- trigonal Mo2 Se2 Ta1 Te4 [P3m1, trigonal], neutral V_Te (site 4 of 4), 36-atom cell: SCAN+rVV10 (remark: doubtful: the cells may differ in a second way, such as a distortion that only some of them made, so their differences needn't come from the stated change) electronic density of states near the Fermi level (within about 0.4 eV) 0.412 states/eV per atom
- (101̄1) rhombohedral Ni7 W6 surface [R3̄m, rhombohedral], 4.0 Å film: r2SCAN+rVV10 electronic density of states near the Fermi level (within about 0.2 eV) 1.082 states/eV per atom
- (110) tetragonal ordered Hf₀.₈Ti₀.₂N surface [I4/m, tetragonal], 14.9 Å film: SevenNet-l3i5 (machine-learned potential) surface energy γ 1.9 J m-2
- As1 C1 Sb2 Zr4, (112̄0)-cut slab, about 7 Å thick, with P for the outermost Sb: PBEsol electronic density of states near the Fermi level (within about 0.2 eV) 0.709 states/eV per atom
- orthorhombic Al1 Co1 Nb1 [Pnma, orthorhombic]: r2SCAN electronic density of states near the Fermi level (within about 0.4 eV) 0.717 states/eV per atom
- rhombohedral Au2 Pt1 Sc4 Zn1 [R3̄m, rhombohedral], Ni_Pt, 1 in 4: LDA (remark: doubtful: it includes the strain energy of another functional's geometry) energy of substitution 1.7 eV
- cubic Mo3 N1 Pd2 [P4₁32, cubic], O_N, 1 in 4: HSE06 energy of substitution -0.8 eV
- (010) monoclinic Ir1 Se1 Sn1 surface [P2₁/c, monoclinic], 9.5 Å film: LDA (remark: doubtful: it includes the strain energy of another functional's geometry) surface energy γ 1.5 J m-2
- YPdBC [P4/nmm], (100) surface, 7.4 Å film: HSE06 calculated band-gap energy 0.0 eV
- trigonal ordered Ge₁.₅Si₃.₅C [P3m1, trigonal], neutral Cᵢ, 36-atom cell, from the pure elements: r2SCAN+D3(BJ) (remark: doubtful: the cells may differ in a second way, such as a distortion that only some of them made, so their differences needn't come from the stated change) energy of formation 1.3 eV
- tetragonal Cr1 Mn2 Ni1 [P4/mmm, tetragonal]: PET-OMat-S (machine-learned potential) (remark: without LO-TO splitting) top zone-centre optical mode 254 cm⁻¹
- Ca2LaSe3 [P-3m1]: r2SCAN electronic density of states near the Fermi level (within about 0.4 eV) 0.292 states/eV per atom
- La2AgSn2 [P4/mbm], (100) surface, 7.6 Å film: HSE06 (remark: doubtful: it includes the strain energy of another functional's geometry) surface energy γ 0.9 J m-2
- (112̄0) hexagonal Co1 Mo1 Ru2 surface [P6̄m2, hexagonal], 5.4 Å film: HSE06 (remark: doubtful: it includes the strain energy of another functional's geometry) surface energy γ 2.3 J m-2
- SbAsP6 [R3]: MGGAC electron band mass 0.74 m₀
- monoclinic C7 Nb2 Ta4 Ti1 [Cm, monoclinic], neutral V_C (site 7 of 7), 42-atom cell: HSE06 electronic density of states near the Fermi level (within about 0.4 eV) 0.288 states/eV per atom
- (010) orthorhombic Ca1 N3 Ti2 surface [Immm, orthorhombic], 10.3 Å film: LDA electron work function 3.0 eV
- trigonal Ba1 Ir1 O6 Rh1 [P312, trigonal]: vdW-DF3-opt1 (remark: doubtful: the average over energy may be far from the value at the Fermi level itself, and can even change the other way) electronic density of states near the Fermi level (within about 0.4 eV) 0.627 states/eV per atom
- (010) orthorhombic H1 La2 Li1 O3 surface [Immm, orthorhombic], 5.6 Å film: BLYP+D3 CBM depth below vacuum 1.5 eV
- monoclinic Fe2 Ni5 Pd2 [C2/m, monoclinic]: HSE06 electronic density of states near the Fermi level (within about 0.4 eV) 0.341 states/eV per atom, spin polarization P close to the Fermi level -35.64 %, maximum local spin moment 3.535 μ_B
- RhPtGe2 [Pmn21]: r2SCAN+rVV10 (remark: doubtful: it includes the strain energy of another functional's geometry) enthalpy of formation -0.6 eV/atom
- tetragonal As2 Pd4 Sc1 [P4₂/mnm, tetragonal]: r2SCAN volume 17 Å^3/atom
- orthorhombic C1 Mn2 Si1 Zr1 [Cmcm, orthorhombic], N_C, 1 in 6: PBEsol electronic density of states near the Fermi level (within about 0.4 eV) 0.695 states/eV per atom, spin polarization P close to the Fermi level -5.90 %, total spin moment per cell 11.03 μ_B, maximum local spin moment 0.862 μ_B
- trigonal Ge1 Hg1 Te1 [P3m1, trigonal], neutral V_Ge, 27-atom cell: r2SCAN+SOC electronic density of states near the Fermi level (within about 0.4 eV) 0.263 states/eV per atom